Calculated properties

Y8CoAg2 (C2/m) by DFT-PBEsol -> formation energy -0.1 eV/atom